* TlNiCoCl6 [P312]: HSE computed band gap 2.5 eV
* V4O7F5 [P1]: r2SCAN+U volume 13 Å³/atom